Calculated properties

NaBaSb [P6<sub>3</sub>/mmc] was studied in DFT-HSE06, where its computed smallest direct band-gap energy E<sub>g</sub>,dir equals 1.18 eV. Within DFT-r2SCAN, the (101) surface of C54 TiGe2 [Fddd] is found to have a surface energy per unit area of 1.43 J/m².